Simulation summary

CaLaRh2P2 [Imm2], compare: mixture; LDA against the same mixture; energy above the competing phase assemblage in the local-density approximation 28 meV atom⁻¹
chalcopyrite-type CuPN2; r²SCAN; ΔE_f -0.3 eV/atom
Ba2MgSi [P4/nmm]; PBEsol; logarithmic average phonon frequency ω_log 7.0 meV; product λ⟨ω²⟩ of EPC constant and mean square phonon frequency 29 meV²
Ca7Mg5Te4O24 [P1]; r²SCAN; calculated band gap 4.0 eV
Ca2MgNi3N3 [P-62m]; r²SCAN; cell volume per atom 16 Å³ per atom
Bi2CdS4 [C2/m]; r²SCAN+D4; hole effective mass in the heaviest direction 3.72 m_0; splitting between the top two valence bands at the VBM 0.25 eV; p-type N_v*K* 4.2
As3Se4I [R3m]; PBE+D3; net magnetic moment μ 0.0 μB/atom
Li3CoMnO5 [C2/m]; r²SCAN+U; ρ_calc 4.39 g/cm3; decomposition energy (negative if stable) 18 meV atom⁻¹